DFT results

We ran r2SCAN+rVV10 on polar orthorhombic (Pca21) ZrO2 with Y on 6.25% of the cation sites and H on 3.12% of the anion sites (stress-free, one quasi-random Zr30Y2O62H2 cell, lowest unconstrained path found for polarization reversal in 32 formula units) and found that its volume per cation site (at the transition state) is 34.19 Å³ and its calculated band gap (at the transition state) is 4.51 eV.
We ran r2SCAN+rVV10 on Sr-doped polar orthorhombic Hf$_{0.5}$Zr$_{0.5}$O$_2$ (Pca2₁) with Sr on 6.25% of cation sites and charge-compensating vacancies on 3.12% of O sites ((001) film, ε$_{xx}$ = ε$_{yy}$ = -2%, single SQS cell (Hf$_{15}$Zr$_{15}$Sr$_2$O$_{62}$), lowest unconstrained switching pathway found, 32 f.u. switched) and found that its volume per cation site (at the transition state) is 33.09 Å³ and its calculated band gap (at the transition state) is 4.22 eV.
We ran r2SCAN+rVV10 on Sc-doped polar orthorhombic Hf$_{0.5}$Zr$_{0.5}$O$_2$ (Pca2₁) with Sc on 12.5% of cation sites and charge-compensating vacancies on 3.12% of O sites (film orientation (111), biaxial strain -2%, one Hf$_{14}$Zr$_{14}$Sc$_4$O$_{62}$ SQS, switching path: uniform, via tetragonal) (remark: the polar phase is strongly distorted) and found that its volume per cation site (at the transition state) is 33.01 Å³ and its calculated band gap (at the transition state) is 4.20 eV.
We ran r2SCAN+rVV10 on Ba-doped polar orthorhombic Hf$_{0.5}$Zr$_{0.5}$O$_2$ (Pca2₁) with Ba on 3.12% of cation sites and charge-compensating vacancies on 1.56% of O sites (film orientation (001), biaxial strain +3%, one Zr$_{16}$Hf$_{15}$BaO$_{63}$ SQS, switching path: uniform, via Pbcm, oxygen through the cation planes) and found that its volume per cation site (at the transition state) is 34.07 Å³ and its calculated band gap (at the transition state) is 3.38 eV.
When polar orthorhombic (Pca21) Hf0.5Zr0.5O2 with La on 6.25% of the cation sites and W on 3.12% of the cation sites (stress-free, one quasi-random Zr15Hf14La2WO64 cell) is calculated with r2SCAN+rVV10, the volume per cation site is 34.24 Å³ and the mean polar displacement of the anions from their fluorite sites is 0.278 Å.
When polar orthorhombic (Pca21) ZrO2 with Sc on 12.5% of the cation sites and compensating vacancies on 3.12% of the O sites ((001) film at -2% biaxial strain, one quasi-random Zr28Sc4O62 cell) is calculated with r2SCAN+rVV10 (remark: the polar phase is strongly distorted), the volume per cation site is 32.84 Å³, the mean polar displacement of the anions from their fluorite sites is 0.198 Å and the mean in-plane stress (positive if tensile) is -9.1 GPa.
We ran r2SCAN+rVV10 on substoichiometric polar Pca2_1 Hf$_{0.5}$Zr$_{0.5}$O$_2$ with uncompensated oxygen vacancies occupying 1.56% of the O sublattice (film orientation (111), biaxial strain -2%, one Hf$_{16}$Zr$_{16}$O$_{63}$ SQS, switching path: uniform, via Pbcm, oxygen through the cation planes) and found that its volume per cation site (at the transition state) is 32.02 Å³ and its calculated band gap (at the transition state) is 2.21 eV.
When w-AlN:Y with Y at 25% of cation sites, filling adjacent (0001) cation layers successively (Al$_{36}$Y$_{12}$N$_{48}$ cell at zero stress, uniform ferroelectric switching through the h-BN-like structure) is calculated with r2SCAN+rVV10, the volume per cation site (at the transition state) is 23.77 Å³, the c/a ratio (at the transition state) is 1.189 and the calculated band gap (at the transition state) is 1.83 eV.
We ran r2SCAN+rVV10 on h-BN-like Zn$_{0.67}$Mg$_{0.33}$O with 4.17% Hf and 4.17% compensating vacancies on the cation sublattice, constrained to be planar (σ = 0, single SQS configuration, Zn$_{28}$Mg$_{16}$Hf$_2$O$_{48}$) and found that its volume per cation site is 22.48 Å³ and its c/a ratio is 1.267.
We ran r2SCAN+rVV10 on polar orthorhombic (Pca21) ZrO2 with In on 6.25% of the cation sites and compensating vacancies on 1.56% of the O sites (clamped to the polar phase's (111) plane at -2% biaxial strain, in its own lowest orientation, one quasi-random Zr30In2O63 cell) and found that its volume per cation site is 33.35 Å³ and its mean in-plane stress (positive if tensile) is -7.4 GPa.
When Zn-doped polar orthorhombic Hf$_{0.5}$Zr$_{0.5}$O$_2$ (Pca2₁) with Zn on 3.12% of cation sites and charge-compensating vacancies on 1.56% of O sites (film orientation (111), biaxial strain -2%, one Zr$_{16}$Hf$_{15}$ZnO$_{63}$ SQS, switching path: uniform, via Pbcm, oxygen through the cation planes) is calculated with r2SCAN+rVV10, the volume per cation site (at the transition state) is 32.29 Å³ and the calculated band gap (at the transition state) is 3.78 eV.
When wurtzite AlN co-doped with Zn (8.33% of cation sites) and Hf (8.33% of cation sites) (ε = 0% (biaxial), (0001) film, Al$_{40}$Zn$_4$Hf$_4$N$_{48}$ SQS supercell, collective wurtzite-to-wurtzite inversion via the layered-hexagonal geometry) is calculated with r2SCAN+rVV10, the volume per cation site (at the transition state) is 19.58 Å³, the c/a ratio (at the transition state) is 1.431 and the calculated band gap (at the transition state) is 2.52 eV.
We ran r2SCAN+rVV10 on polar orthorhombic (Pca21) HfO2 with Ti on 12.5% of the cation sites (clamped to the polar phase's (001) plane at -2% biaxial strain, in its own lowest orientation, one quasi-random Hf28Ti4O64 cell) and found that its volume per cation site is 32.58 Å³ and its mean in-plane stress (positive if tensile) is -0.2 GPa.
When wurtzite ZnO with Li on 8.33% of the cation sites and Al on 8.33% of the cation sites (stress-free, one quasi-random Zn40Li4Al4O48 cell, lowest unconstrained path found for polarization reversal in 48 formula units) is calculated with r2SCAN+rVV10, the volume per cation site (at the transition state) is 23.28 Å³, the c/a ratio (at the transition state) is 1.600 and the calculated band gap (at the transition state) is 1.39 eV.
When polar orthorhombic (Pca21) HfO$_2$ with Ba on 3.12% of the cation sites and Mo on 3.12% of the cation sites (σ = 0, single SQS configuration, Hf$_{30}$BaMoO$_{64}$) is calculated with r2SCAN+rVV10, the volume per cation site is 33.62 Å³ and the mean polar displacement of the anions from their fluorite sites is 0.283 Å.
When AlN with dual cation substitution by Zn (25%) and Mo (8.33%) in the layered-hexagonal (h-BN-type) phase, layers held planar (σ = 0, single SQS configuration, Al$_{32}$Zn$_{12}$Mo$_4$N$_{48}$) is calculated with r2SCAN+rVV10 (remark: an electronic state is unsure), the volume per cation site is 20.78 Å³, the c/a ratio is 1.294 and the net spin moment of the cell (from a start with parallel spins) is 1 μB.
We ran r2SCAN+rVV10 on polar orthorhombic (Pca21) Hf$_{0.5}$Zr$_{0.5}$O$_2$ with Ge on 6.25% of the cation sites and Ce on 6.25% of the cation sites (0 GPa, one Hf$_{14}$Zr$_{14}$Ge$_2$Ce$_2$O$_{64}$ quasirandom supercell, lowest of the unconstrained ferroelectric switching paths found, 32 formula units) and found that its volume per cation site (at the transition state) is 33.97 Å³ and its calculated band gap (at the transition state) is 2.38 eV.
We ran r2SCAN+rVV10 on B3-type ZnO with Co at 4.17% cation-site occupancy (σ = 0, single SQS configuration, Zn$_{46}$Co$_2$O$_{48}$) and found that its volume per cation site is 23.38 Å³ and its net spin moment of the cell (from a start with parallel spins) is 6 μB.
We ran r2SCAN+rVV10 on polar orthorhombic (Pca21) HfO$_2$ with Sc on 6.25% of the cation sites and V on 6.25% of the cation sites (0 GPa, one Hf$_{28}$Sc$_2$V$_2$O$_{64}$ quasirandom supercell, lowest of the unconstrained ferroelectric switching paths found, 32 formula units) and found that its volume per cation site (at the transition state) is 33.24 Å³ and its calculated band gap (at the transition state) is 2.41 eV.
We ran r2SCAN+rVV10 on Sc/W co-doped orthorhombic Pbcn Hf$_{0.5}$Zr$_{0.5}$O$_2$ with 12.5% Sc and 6.25% W on the cation sites (σ = 0, single SQS configuration, Hf$_{13}$Zr$_{13}$Sc$_4$W$_2$O$_{64}$) and found that its volume per cation site is 36.40 Å³.
When polar o-ZrO$_2$ co-doped with cation-site Sc (6.25%) and anion-site H (3.12%) (σ = 0, single SQS configuration, Zr$_{30}$Sc$_2$O$_{62}$H$_2$) is calculated with r2SCAN+rVV10, the volume per cation site is 33.81 Å³ and the mean polar displacement of the anions from their fluorite sites is 0.282 Å.
When layered hexagonal (held flat) AlN with Mg on 16.7% of the cation sites and Si on 16.7% of the cation sites (clamped to the wurtzite phase's (0001) plane at +3% biaxial strain, one quasi-random Al32Mg8Si8N48 cell) is calculated with r2SCAN+rVV10, the volume per cation site is 19.02 Å³, the c/a ratio is 1.328 and the mean in-plane stress (positive if tensile) is -13.2 GPa.
We ran r2SCAN+rVV10 on GaN with dual cation substitution by Ca (8.33%) and Hf (8.33%) in the layered-hexagonal (h-BN-type) phase, layers held planar (in-plane lattice fixed to that of wurtzite (0001) at +2% biaxial strain, one Ga$_{40}$Ca$_4$Hf$_4$N$_{48}$ special quasirandom structure) and found that its volume per cation site is 23.10 Å³, its c/a ratio is 1.448 and its mean in-plane stress (positive if tensile) is -8.5 GPa.
We ran r2SCAN+rVV10 on wurtzite AlN co-doped with Ga (8.33% of cation sites) and Lu (8.33% of cation sites) (0 GPa, one Al$_{40}$Ga$_4$Lu$_4$N$_{48}$ quasirandom supercell, lowest of the unconstrained ferroelectric switching paths found, 48 formula units) and found that its volume per cation site (at the transition state) is 22.21 Å³, its c/a ratio (at the transition state) is 1.605 and its calculated band gap (at the transition state) is 3.67 eV.